Computed values

Q: What does CAM-B3LYP give for monoclinic BrCs2I3 (Cm, No. 8)?
A: The atomic volume is 59.2 Å³ per atom.

Q: What does DFT-r2SCAN give for rhombohedral FeLa2O6Sn (R-3, No. 148) (remark: not the ground state)?
A: The maximum site-projected spin moment is 3.550 μB.

Q: What does r2SCAN+SOC give for the (110) tetragonal Ca2InPd surface (P4/mmm, No. 123) (9.9 Å thick film)?
A: The WF is 3.03 eV.

Task: estimate the SOGGA result for the (010) surface of CuNiSbS3 (P212121) (11.1 Å film).
Answer: ionization potential (IP) 4.95 eV

Task: estimate the DFT-HSE06 result for an In-for-Ge substitution (next to 2 Ni, 2 Pt and 6 Ti) in orthorhombic Ge3NiPt2Ti3 (Imm2, No. 44) (1 out of 12).
Answer: theoretical largest Eg near the Fermi energy 0.853 eV and theoretical E_LUMO − E_HOMO 0.000 eV

Q: What does DFT-r2SCAN give for orthorhombic Cu2MgSe4Sn (Pmn21, No. 31)?
A: The atomic volume is 24.0 Å³ per atom.

Task: estimate the r2SCAN+rVV10 result for a Ta-for-vanadium substitution in tetragonal Mg2Ni9V (P4/mmm, No. 123) (1 out of 4).
Answer: total spin magnetic moment of the cell 9.23 μB and maximum site-projected spin moment 0.570 μB

Q: What does DFT-HSE06 give for a two-dimensional crystal of orthorhombic MoTe4W (Cmm2, No. 35) (1 monolayer)?
A: The ionization potential (IP) is 5.10 eV.

Task: estimate the r2SCAN+SOC result for a Sn-for-Al substitution in trigonal AlCNbZr (P-3m1, No. 164) (1 out of 8).
Answer: near-Fermi-level density of states (DOS, window half-width ≈ 0.4 eV) 0.360 states/eV per atom

Task: estimate the HSE12s result for TiSe5 (Cmcm) (remark: doubtful: the k-points may have missed a band edge, or a crossing of bands).
Answer: theoretical E_LUMO − E_HOMO 0.034 eV

Task: estimate the r2SCAN+rVV10 result for a two-dimensional crystal of monoclinic Cl6MgMn2 (C2/m, No. 12) (1 monolayer) (remark: not the ground state).
Answer: average nearest-neighbor distance 2.515 Å, vertical distance between the top and bottom atoms 2.793 Å, unit-cell edge length a 3.649 Å and lattice parameter b 18.97 Å

Task: estimate the DFT-PBEsol result for an Au-for-Ni substitution in cubic MnNi2Zn (Fm-3m, No. 225) (1 out of 16).
Answer: near-Fermi-level density of states (DOS, window half-width ≈ 0.4 eV) 0.622 states/eV per atom, degree of spin polarisation around EF -23.85 %, total spin magnetic moment of the cell 33.67 μB and maximum site-projected spin moment 3.280 μB